Computed values

## cubic SnSiO4 in F-43m
MACE-MPA-0 (machine-learned potential) results
energy of formation: -2.13 eV/atom

## trigonal Cd2Mn2Ta2O9 in P-3c1
r2SCAN results
net moment: 0.00 μB/atom

## Mg4NPCl2 in I-4m2
PBEsol results
volume: 17.0 Å³/atom

## orthorhombic silver(I) sulfate in Fddd, under biaxial strain of -1% in the (100) plane
r2SCAN results
lattice constant a: 5.648 Å
lattice constant b: 10.86 Å
lattice constant c: 12.39 Å
density: 5.448 g/cm³
mean distance to the nearest neighbour: 1.726 Å
shortest distance from S to its first shell of neighbours: 1.484 Å
measured: Ag2SO4 (oF56, Fddd): a = 5.82 Å (on the paper's own axes); unstrained Ag2SO4 (orthorhombic, Fddd): density 5.45 g/cm³

## B2 FeCo in Pm-3m
revPBE results
net moment: 2.27 μB/atom
measured: saturation moment per atom 2.4 μB (nearly complete atomic order)

## trigonal CdHgTe2 in P3m1, at p = 1 GPa
PBEsol results
volume: 33.5 Å³/atom

## Nb2CSi in R-3m
r2SCAN results
energy of formation: -0.46 eV/atom

## trigonal MoVS2Se2 in P3m1, under biaxial strain of +1.2% in the (0001) plane
PBE+D3(BJ) results
net moment: 0.13 μB/atom